Computed values

- TcCuF6 [R-3, #148]: DFT-r2SCAN average volume per atom 12 Å³/atom
- Sc2FeIn4Sn2 [I4/mmm, #139]: MACE-MPA-0 (machine-learned potential) lowest zone-centre optic mode frequency (negative when imaginary) 31.36 cm-1
- molybdenum diphosphide [Cmc21, #36], -0.75% uniaxial strain along [100]: DFT-r2SCAN mean density of states in a window of roughly ±0.2 eV centred on E_F 0.153 states/eV per atom, E_strained − E_unstrained 0.720 meV/atom, applied uniaxial stress (σ > 0 for tension) -2.124 GPa
- C4H5IN2O [P-1, #2], at 2 GPa: HSE06+D3(BJ) average electron effective mass 1.46 mₑ